Simulation summary

intermetallic TaNb₄Ru₅ in P4/m, #83, (110)-oriented surface, 10.1 Å thick
functional: HISS
near-Fermi-level density of states (DOS, window half-width ≈ 0.2 eV): 0.336 states/eV per atom